{"formula": "a-Ga2O3", "case": "Ga atom (bonded to 5 O; to 6 O without the defect; 2.24 Å from the defect) at an O vacancy holding two H (charge 0; as two H on metals; the missing O was bonded to 4 Ga; nearest metals Ga at 1.8 Å, Ga at 2.1 Å, Ga at 2.2 Å, Ga at 2.3 Å and Ga at 3.2 Å)", "xc": "HSE06 on r²SCAN geometries", "remark": "such values missed their lab check; a learned potential made the glass", "quadrupole coupling C_Q of ⁷¹Ga [MHz]": -20.5}
{"formula": "InGaZnO4 quenched into the amorphous state at 3 K ps⁻¹", "case": "Ga atom (bonded to 4 O and 1 H; to 4 O without the defect; 1.95 Å from the defect) at an O vacancy holding one H (charge -1; as H on metal; the missing O was bonded to 3 In; nearest metals In at 1.9 Å, In at 1.9 Å, In at 2.0 Å, Zn at 2.9 Å and Ga at 3.5 Å)", "xc": "HSE06 on r²SCAN geometries", "remark": "such values missed their lab check; a learned potential made the glass; metals trap two of the electrons, and in HSE06 such forms are almost never as stable as charge +1; includes a lasting rearrangement of the glass", "quadrupole coupling C_Q of ⁷¹Ga [MHz]": 6.4}
{"formula": "non-crystalline In-Ga oxide of metal composition In:Ga = 3:1", "case": "Ga atom (bonded to 4 O; to 5 O without the defect; 2.81 Å from the defect) at interstitial H (charge +1; as a hydroxyl; nearest metals In at 2.6 Å, In at 2.6 Å, Ga at 2.8 Å, In at 2.8 Å and In at 3.2 Å)", "xc": "DFT (r2SCAN)", "remark": "such values missed their lab check; a learned potential made the glass; includes a lasting rearrangement of the glass", "quadrupole coupling C_Q of ⁷¹Ga [MHz]": 26.4, "field-gradient asymmetry η": 0.19}
{"formula": "non-crystalline Ga-Zn oxide of metal composition Ga:Zn = 2:1", "case": "Ga atom (bonded to 4 O; to 5 O without the defect; 3.11 Å from the defect) at an O vacancy holding one H (charge -1; as H on metal; the missing O was bonded to 3 Ga; nearest metals Ga at 1.8 Å, Ga at 2.4 Å, Ga at 2.5 Å, Ga at 2.6 Å and Zn at 3.0 Å)", "xc": "HSE06 on r²SCAN geometries", "remark": "such values missed their lab check; a learned potential made the glass; metals trap two of the electrons, and in HSE06 such forms are almost never as stable as charge +1", "quadrupole coupling C_Q of ⁷¹Ga [MHz]": 15.6}
{"formula": "amorphous InGaZnO_x (In/Ga/Zn molar ratio 1/3/6)", "case": "Ga atom (bonded to 4 O; 2.83 Å from the defect) at an O vacancy holding one H (charge +1; as H on metal; the missing O was bonded to 1 Ga and 3 Zn; nearest metals Zn at 1.8 Å, Zn at 1.9 Å, Zn at 2.3 Å, Ga at 2.8 Å and Zn at 3.3 Å)", "xc": "HSE06 on r²SCAN geometries", "remark": "such values missed their lab check; a learned potential made the glass", "quadrupole coupling C_Q of ⁷¹Ga [MHz]": 26.5}
{"formula": "amorphous In-Ga-Zn oxide (In:Ga:Zn = 1:3:2)", "case": "Ga atom (bonded to 4 O; 2.49 Å from the defect) at interstitial H (charge +1; as a hydroxyl; nearest metals Ga at 2.4 Å, Ga at 2.5 Å, Ga at 2.5 Å, Ga at 2.7 Å and In at 3.2 Å)", "xc": "HSE06 on r²SCAN geometries", "remark": "such values missed their lab check; a learned potential made the glass", "quadrupole coupling C_Q of ⁷¹Ga [MHz]": -18.3}
{"formula": "non-crystalline In-Ga oxide of metal composition In:Ga = 1:1", "case": "Ga atom (bonded to 6 O; 2.48 Å from the defect) at interstitial H (charge -1; as a hydroxyl; nearest metals In at 2.4 Å, Ga at 2.5 Å, In at 2.5 Å, In at 2.7 Å and Ga at 3.0 Å)", "xc": "HSE06 on r²SCAN geometries", "remark": "such values missed their lab check; a learned potential made the glass; metals trap two of the electrons, and in HSE06 such forms are almost never as stable as charge +1; includes a lasting rearrangement of the glass", "quadrupole coupling C_Q of ⁷¹Ga [MHz]": 6.6}
{"formula": "non-crystalline In-Ga oxide of metal composition In:Ga = 1:2", "case": "Ga atom (bonded to 4 O; 3.84 Å from the defect) at an O vacancy (charge +2; the missing O was bonded to 1 In and 2 Ga; nearest metals Ga at 2.1 Å, In at 2.1 Å, Ga at 2.2 Å, Ga at 2.6 Å and Ga at 3.4 Å)", "xc": "DFT (r2SCAN)", "remark": "such values missed their lab check; a learned potential made the glass; includes a lasting rearrangement of the glass", "quadrupole coupling C_Q of ⁷¹Ga [MHz]": 21.3, "field-gradient asymmetry η": 0.52}